tetragonal Mn₂FeAl₃(110) in P4/mmm, tetragonal, 8.0 Å film; GGA-PBEsol; calculated band gap: 0.0 eV
KNaEuNbO5 in P4/nmm, (100) surface, 8.5 Å film; HSE06 hybrid DFT; CBM depth below vacuum: 1.7 eV
tetragonal SrPtAl₂Si(100) in I4mm, tetragonal, 10.5 Å film; GGA-PBEsol; work function: 3.9 eV
trigonal ordered Mg₀.₁₂₅Cd₀.₁₂₅Zn₀.₇₅O in P3m1, trigonal, V_O⁰ (site 3 of 4), 32-atom cell, from the pure elements; GGA-PBEsol; formation enthalpy: 4.4 eV
Pt2S3Se in C2/m; r2SCAN+D3(BJ); E_f: -0.5 eV/atom
monoclinic ordered KNaZn₁.₅Cd₀.₅BiSb in Cm, monoclinic; GGA-PBEsol; E_f: -0.3 eV/atom
monoclinic Ti₄MoAl₃ in Cm, monoclinic, Si_Al (next to 4 Al, 2 Mo and 6 Ti), 1 in 15; r2SCAN+SOC; density of electronic states g(E) within roughly 0.4 eV on either side of the Fermi level: 0.770 states/eV per atom
δ-AuSn in P6₃/mmc, hexagonal, Si_Sn, 6.25% Si; GGA-PBEsol; density of electronic states g(E) within roughly 0.4 eV on either side of the Fermi level: 0.321 states/eV per atom
monoclinic MnFeS₃(100) in P2₁/m, monoclinic, 11.1 Å film; r2SCAN meta-GGA (remark: doubtful: the cell isn't fully relaxed); density of electronic states g(E) within roughly 0.2 eV on either side of the Fermi level: 0.478 states/eV per atom; spin polarization around the Fermi energy: 44.79 %; maximum local spin moment: 3.516 μB
HfZrFe4 in F-43m, Mn substituting for Fe, 1 in 16; MACE-MPA-0 (machine-learned potential); energy of substitution: 0.2 eV
tetragonal Ca₂RhNiGe₂ in P4̄m2, tetragonal, Pt_Rh, 1 in 4; SevenNet-0 (machine-learned potential); energy of substitution: 0.0 eV
Cu₂CrS₄, Cu_S⁰ in a sheet, 28-atom cell; N12-SX; total spin magnetic moment of the cell: 1 μB; maximum local spin moment: 0.862 μB
TaW₂SnS₈, Se_S (next to 3 W) in a sheet, 1 in 32; GAM; density of electronic states g(E) within roughly 0.4 eV on either side of the Fermi level: 0.285 states/eV per atom
orthorhombic germania (GeO₂) in Pna2₁, orthorhombic, (010) surface, 10.8 Å film; BEEF-vdW; CBM depth below vacuum: 5.9 eV
triclinic Ga₅Al₂As₅Sb₂ in P1, triclinic, Al_As⁰ (site 1 of 5), 28-atom cell, from the pure elements; HSE06 hybrid DFT (remark: doubtful: it includes the strain energy of another functional's geometry); formation enthalpy: 2.8 eV
tetragonal Ti₂Co₃Al₃ in P4mm, tetragonal, Pb_Al (12-fold site), 1 in 12; HSE06 hybrid DFT; density of electronic states g(E) within roughly 0.4 eV on either side of the Fermi level: 0.393 states/eV per atom
tetragonal ZrVGe in I4/mmm, tetragonal, Ti_V, 1 in 10; HSE06 hybrid DFT; density of electronic states g(E) within roughly 0.4 eV on either side of the Fermi level: 0.432 states/eV per atom
Zn2Cr3O8 in C2/m, (100) surface, 9.5 Å film; DFT-LDA (remark: doubtful: it includes the strain energy of another functional's geometry); surface energy: 0.7 J m⁻²
tetragonal ordered BaIn₀.₅Ga₃.₅ in P4̄m2, tetragonal; BEEF-vdW; density of electronic states g(E) within roughly 0.4 eV on either side of the Fermi level: 0.295 states/eV per atom
tetragonal Sc₃CoZn₂(110) in P4/mmm, tetragonal, 9.0 Å film; GGA-PBEsol (remark: doubtful); maximum local spin moment: 0.000 μB
Fe2Al3Si in Fd-3m, Ni substituting for Si, 1 in 4; optPBE-vdW; density of electronic states g(E) within roughly 0.4 eV on either side of the Fermi level: 0.719 states/eV per atom
tetragonal BaGa₃Al(100) in I4mm, tetragonal, 9.1 Å film; GGA-PBEsol; calculated band gap: 0.0 eV
orthorhombic BaCaCdAsBi(100) in Cmc2₁, orthorhombic, 9.1 Å film; r2SCAN meta-GGA; ionization potential: 3.8 eV
tetragonal ordered Ba₀.₅Sr₀.₅AgTeF in P4mm, tetragonal, H_F, 1 in 8; HSE06 hybrid DFT (remark: doubtful: it includes the strain energy of another functional's geometry); energy of substitution: 5.1 eV